First-principles data

rev-vdW-DF2 gives S-site O in free-standing 1T-SnS2 single layer (remark: a lower bound, as the guest's own compounds aren't counted; not checked against measurements) a neutral defect formation energy (Sn-rich, O from O2 gas) of -2.04 eV and a neutral defect formation energy (S-rich, O from O2 gas) of -1.48 eV. RPBE ΔSCF on r²SCAN+rVV10 geometries gives a C atom (bonded to H, 2 C and Co; one of 5 alike) of intact adsorbed CoCp(CO)2 on clean (110) surface of molybdenum (θ = 0.89 nm⁻²) (remark: not checked against measurements) a core-level C 1s binding-energy shift (relative to C bonded to H, 2 C and Co in gaseous CoCp(CO)2, after adding the adsorbate-free surface's work function) of -1.74 eV. ωB97M-V//r²SCAN+rVV10 predicts that the reaction O-H* + RuCp2 → O-Ru(C5H5)* + CpH (RuCp2 = bis(cyclopentadienyl)ruthenium) on amorphous Al2O3 with 7.2 OH per nm² (1.11 nm² cell) (remark: not checked against measurements; one patch of a glass that a learned potential made; the slab has a lower form) has an E(adsorbed products) − E(separated reactants) of 0.81 eV, an energy of the separated products relative to the separated reactants of 1.49 eV and an energy of desorption of the volatile product of 0.68 eV. r2SCAN predicts that an O atom (bonded to 2 Ga and 1 Zn; 3.71 Å from the defect) at interstitial H (charge -1; as a hydroxyl; nearest metals Ga at 2.4 Å, Zn at 2.6 Å, Ga at 2.6 Å, Ga at 2.6 Å and In at 2.9 Å) in a-InGaZnO (In:Ga:Zn = 2:1:1) (remark: such values missed their lab check; a learned potential made the glass; the structure isn't a minimum in HSE06; metals trap two of the electrons, and in HSE06 such forms are almost never as stable as charge +1; includes a lasting rearrangement of the glass; the sign means little, as η is near 1) has an oxygen-17 quadrupolar coupling C_Q of 3.58 MHz and a quadrupole asymmetry parameter η of 1. ωB97M-V//ωB97X-D3(BJ) predicts that the electron-induced heterolytic cleavage OsI2 → OsI⁺ + I⁻ in the gas phase (remark: not checked against measurements) has a 0 K thermochemical limit for the reaction of 8.22 eV. r2SCAN predicts that an O atom (bonded to 1 In and 2 Ga; 3.87 Å from the defect) at an O vacancy holding one H (charge +1; as H on metal; the missing O was bonded to 1 In and 2 Ga; nearest metals Ga at 1.8 Å, Ga at 2.2 Å, In at 2.5 Å, Ga at 2.8 Å and In at 3.6 Å) in amorphous indium-gallium oxide (1:1 In:Ga) (remark: such values missed their lab check; a learned potential made the glass) has an oxygen-17 quadrupolar coupling C_Q of 4.15 MHz and a quadrupole asymmetry parameter η of 0.60. HSE06 gives La,Ce-codoped t-Hf0.5Zr0.5O2 (P42/nmc) with 12.5% La and 6.25% Ce on the cation sublattice and 3.12% of O sites vacant for charge compensation (stress-free, Hf13Zr13La4Ce2O62 SQS supercell, one configuration) (remark: not checked against measurements; the tetragonal cell is distorted, and is tetragonal only on average) a theoretical band-gap energy (counting any defect levels) of 3.73 eV. ωB97X-D3(BJ) gives gaseous PMe2(iPr) (name: isopropyldimethylphosphine) a length of the shortest bond between central P and ligand C of 1.840 Å, a max. central atom-ligand distance d(P-C) of 1.855 Å, a minimum bond angle θ(C–P–C) of 99 degrees and a maximum bond angle θ(C-P-C) of 100 degrees. r²SCAN-D4//ωB97X-D3(BJ) predicts that the gas-phase ion-pair formation e⁻ + MnCp(NH2) → Mn(NH2)⁺ + Cp⁻ + e⁻ (remark: not checked against measurements) has a 0 K thermochemical limit for the reaction of 8.61 eV. r²SCAN+rVV10 gives one Ne atom on free-standing pristine monolayer h-BN (in its physisorption well) a theoretical HOMO–LUMO gap at the Γ point in a periodic sheet of 72 atoms of 5.18 eV. ωB97M-V//ωB97X-D3(BJ) predicts that the gas-phase dissociation SiH2(NEt2)⁺ → SiH2 + NEt2⁺ (rearranged) (remark: not checked against measurements) has a 0 K dissociation energy of 1.86 eV. scalar-relativistic r²SCAN gives an isolated pair of neutral Te and Ta atoms (lowest electronic state found, spin-unrestricted) (remark: spin-contaminated, so the true ground state's may differ) an excess of α over β electrons at an interatomic distance of 0.4 Å of 1, an excess of α over β electrons at an interatomic distance of 0.45 Å of 1, an excess of α over β electrons at an interatomic distance of 1.8 Å of 1, an excess of α over β electrons at an interatomic distance of 2 Å of 1 and an excess of α over β electrons at an interatomic distance of 2.2 Å of 1.